Simulation summary

Within rVV10, triclinic ZrS2Br2 in P-1 (remark: without LO-TO splitting) is found to have a highest zone-center phonon of 517 cm-1.
monoclinic Si3Ge2Sn in Cm was studied in PBEsol (remark: without LO-TO splitting), where its highest zone-center phonon equals 465 cm-1.
Ca2Pd6Si in R-3m was studied in PET-OMat-S (machine-learned potential) (remark: doubtful; without LO-TO splitting), where its highest zone-center phonon equals 382 cm-1.
Within PET-MAD-S 1.6 (machine-learned potential), orthorhombic K2PtSb2 in Cmcm (remark: without LO-TO splitting) is found to have a highest zone-center phonon of 208 cm-1.
Within PBEsol, rhombohedral Sc4IrCu2Al in R-3m (remark: without LO-TO splitting) is found to have a highest zone-center phonon of 314 cm-1.
tetragonal Sc2Pd2Ag in P4/mbm was studied in PBEsol (remark: without LO-TO splitting), where its highest zone-center phonon equals 263 cm-1.
Within PET-OMat-S (machine-learned potential), orthorhombic SrIrIn2Ga2 in Pmma (remark: without LO-TO splitting) is found to have a highest zone-center phonon of 300 cm-1.
monoclinic BaCuSbSe3 in P2_1/m was studied in PBEsol (remark: without LO-TO splitting), where its highest zone-center phonon equals 186 cm-1.
Within PBEsol, tetragonal Cs2SCl4Br2 in I4/mmm (remark: without LO-TO splitting) is found to have a highest zone-center phonon of 334 cm-1.
Within PET-OMAD-S (machine-learned potential), Mg2HfGa5 in I4/mmm (remark: without LO-TO splitting) is found to have a highest zone-center phonon of 317 cm-1.
MnMoP2 in P63/mmc was studied in MACE-MPA-0 (machine-learned potential) (remark: without LO-TO splitting), where its highest zone-center phonon equals 292 cm-1.
hexagonal Ti2CuAl3 in P6_3/mmc was studied in EAM (force field) (remark: doubtful: it relaxed to a cell whose proportions differ from the given one's by over 8%; without LO-TO splitting), where its highest zone-center phonon equals 423 cm-1.
Within PBEsol, tetragonal Nb4WMo5 in P4/mmm (remark: without LO-TO splitting) is found to have a highest zone-center phonon of 265 cm-1.
Within PBEsol, tetragonal SrPd2P4 in I4/mmm (remark: without LO-TO splitting) is found to have a highest zone-center phonon of 521 cm-1.
Within PBEsol, monoclinic NbVC in C2/m (remark: without LO-TO splitting) is found to have a highest zone-center phonon of 719 cm-1.
Cu2Ru3O8 in C2/m was studied in PBEsol (remark: doubtful; without LO-TO splitting), where its highest zone-center phonon equals 712 cm-1.